Computed values

## ScAuZn₃ (Imm2)
r2SCAN results
n(Sc 3d) per atom summed over filled states: 2.3
barycentre of the filled part of the Sc 3d band referenced to the Fermi energy: -2.05 eV
n(Au 5d) per atom summed over filled states: 9.7
barycentre of the filled part of the Au 5d band referenced to the Fermi energy: -5.34 eV
n(Zn 3d) per atom summed over filled states: 10
barycentre of the filled part of the Zn 3d band referenced to the Fermi energy: -7.74 eV

## HfTiGe2O8 (I-4m2)
r2SCAN results
n(Ge 4p) per atom summed over filled states: 0.9
barycentre of the filled part of the Ge 4p band referenced to the valence band edge E_v: -3.85 eV
n(O 2p) per atom summed over filled states: 5.0
barycentre of the filled part of the O 2p band referenced to the valence band edge E_v: -2.27 eV

## Mg4SnGe (R-3m)
r2SCAN results
n(Ge 4p) per atom summed over filled states: 4.6
barycentre of the filled part of the Ge 4p band referenced to the valence band edge E_v: -2.63 eV

## AgHgPO₄ (Fdd2)
r2SCAN results
n(Ag 4d) per atom summed over filled states: 9.9
barycentre of the filled part of the Ag 4d band referenced to the valence band edge E_v: -1.82 eV
n(Hg 5d) per atom summed over filled states: 9.9
barycentre of the filled part of the Hg 5d band referenced to the valence band edge E_v: -6.01 eV
n(P 3p) per atom summed over filled states: 1.1
barycentre of the filled part of the P 3p band referenced to the valence band edge E_v: -6.15 eV